| Formula | Theory | Remark | Ec(insulator) − Ev(semiconductor) [eV] |
|---|---|---|---|
| 4H-SiC (0001)/a-SiO₂ interface | r²SCAN with dielectric-dependent hybrid r²SCAN band edges | a learned potential made the glass; doubtful; this method failed its lab check | 6.21 |